Simulation summary

DFT (r2SCAN) predicts that KH3S2O8 (space group P21/c) has an electrons per atom (filled shells, O 2p) of 4.9 and a band centre from the valence band top (filled shells, O 2p) of -2.96 eV.

r2SCAN+rVV10 gives Bi2ZnBa2 (space group Ibam) an electrons per atom (filled shells, Bi 6p) of 4.8 and a band centre from the valence band top (filled shells, Bi 6p) of -1.65 eV.

DFT (r2SCAN) gives GaSc5 (space group Cmmm) an electrons per atom (filled shells, Sc 3d) of 1.8, a band centre from the Fermi level (filled shells, Sc 3d) of -1.06 eV, an electrons per atom (filled shells, Ga 4s) of 1.3, a band centre from the Fermi level (filled shells, Ga 4s) of -6.32 eV, an electrons per atom (filled shells, Ga 4p) of 2.9 and a band centre from the Fermi level (filled shells, Ga 4p) of -1.91 eV.

r2SCAN+rVV10 predicts that Ga3TlI4 (space group Cmmm) has an electrons per atom (filled shells, Tl 6s) of 2.0, a band centre from the valence band top (filled shells, Tl 6s) of -4.82 eV, an electrons per atom (filled shells, Tl 6p) of 1.0, an electrons per atom (filled shells, Ga 4s) of 1.9, a band centre from the valence band top (filled shells, Ga 4s) of -4.06 eV and an electrons per atom (filled shells, Ga 4p) of 1.1.

DFT (r2SCAN) gives Ga6Ba4O12S (space group I-43m) an electrons per atom (filled shells, O 2p) of 5.1, a band centre from the valence band top (filled shells, O 2p) of -2.49 eV, an electrons per atom (filled shells, S 3p) of 5.4 and a band centre from the valence band top (filled shells, S 3p) of -0.04 eV.

r2SCAN+U predicts that BiCrP2O8 (space group P-3m1) has an electrons per atom (filled shells, P 3p) of 1.0, a band centre from the valence band top (filled shells, P 3p) of -5.51 eV, an electrons per atom (filled shells, O 2p) of 5.0 and a band centre from the valence band top (filled shells, O 2p) of -3.26 eV.

DFT (r2SCAN) predicts that Pd2CaP (space group Pnma) has an electrons per atom (filled shells, Pd 4d) of 9.4, a band centre from the Fermi level (filled shells, Pd 4d) of -3.34 eV, an electrons per atom (filled shells, P 3p) of 4.0 and a band centre from the Fermi level (filled shells, P 3p) of -4.17 eV.

DFT (r2SCAN) gives Nb2Mo4Zn3C3 (space group C2/c) an electrons per atom (filled shells, Nb 4d) of 4.2, a band centre from the Fermi level (filled shells, Nb 4d) of -3.09 eV, an electrons per atom (filled shells, Mo 4d) of 5.3, a band centre from the Fermi level (filled shells, Mo 4d) of -3.43 eV, an electrons per atom (filled shells, Zn 3d) of 9.9 and a band centre from the Fermi level (filled shells, Zn 3d) of -7.34 eV.